When LiTi$_6$C$_5$O$_2$ (R3m) is calculated with DFT (r2SCAN), the bulk modulus is 210 GPa.